DFT results

Within r2SCAN meta-GGA, Ge1 La1 Zn1 (P6_3/mmc) is found to have a bulk modulus of 77 GPa.

Co1 Cu1 Ge2 Y1 (I-4m2) was studied in MACE-MPA-0 (machine-learned potential), where its bulk modulus equals 109 GPa.

Pt1 Ru8 (I4/mmm) was studied in MACE-MPA-0 (machine-learned potential), where its bulk modulus equals 313 GPa.

Within SevenNet-l3i5 (machine-learned potential), N1 Sn1 Y3 (Pm-3m) is found to have a bulk modulus of 85 GPa.

Al1 Ni5 Re1 (P4/mmm) (keeping the MnNi5Al lattice) was studied in PET-OMat-S (machine-learned potential), where its bulk modulus equals 197 GPa.

Within MACE-MPA-0 (machine-learned potential), Cu1 Pt1 Zr4 (I422) is found to have a bulk modulus of 120 GPa.

Bi1 Cu2 In3 (Fmm2) was studied in PET-OMat-S (machine-learned potential), where its bulk modulus equals 52 GPa.

Within rVV10, Cu1 Ni4 Pt3 (I4/mmm) is found to have a bulk modulus of 195 GPa.

Within DFT (PBEsol), Br2 Ge1 Se1 Sr4 (P2/m) is found to have a bulk modulus of 26 GPa.

SmCuGe (P4/nmm) was studied in PET-OMat-S (machine-learned potential) (remark: not the ground state), where its bulk modulus equals 84 GPa.

Ta1 Ti1 (Pmmn) was studied in HSE06 hybrid DFT, where its bulk modulus equals 159 GPa.

Au1 Ni3 O1 (Pm-3m) was studied in r2SCAN meta-GGA, where its bulk modulus equals 202 GPa.